Fd-3m Si(110) on R-3m SrCN2(01-12) by r²SCAN+rVV10 -> W_sep 1.15 J m-2, minimum distance across the interface d_min 1.96 angstrom, interface dipole potential 3.63 eV
cubic CaTe(100) contacted by face-centered cubic Pt(100) by r²SCAN+rVV10 with HSE06 band edges (remark: this method failed a lab check: a barrier's change between two metals on one substrate) -> Schottky barrier to the conduction band 0.953 eV, Schottky barrier to the valence band 1.07 eV
GaSe/WSe2 vdW heterojunction by HSE06 with r²SCAN's spin-orbit shift -> calculated bandgap of the bottom layer 1.72 eV, calculated bandgap of the top layer 2.98 eV
P63/mmc Mg(0001) on P-4m2 InGaSb2(100) [zincblende (110)] by r²SCAN+rVV10 -> minimum distance across the interface d_min 2.78 angstrom, interface dipole potential -0.332 eV
cubic TiNiSn(110)/cubic BaSnO3(100) interface, coincidence cell 3 by r²SCAN+rVV10 -> W_sep 2.69 J m-2, minimum distance across the interface d_min 1.86 angstrom, interface dipole potential 0.593 eV
monoclinic Y2SiO5(20-1)/trigonal Tm2O2S(0001) interface by r²SCAN+rVV10 -> W_sep 1.42 J m-2, minimum distance across the interface d_min 2.20 angstrom, interface dipole potential -0.329 eV
zinc-blende BN(110)/orthorhombic Ge2ON2(110) interface by r²SCAN+rVV10 -> W_sep 0.662 J m-2, minimum distance across the interface d_min 1.45 angstrom, interface dipole potential 0.110 eV
orthorhombic BaSiN2(010) with a cubic ZnS(110) overlayer by r²SCAN+rVV10 with HSE06 band edges -> valence band lineup (film measured from the substrate) -2.95 eV, conduction band lineup (film measured from the substrate) -3.68 eV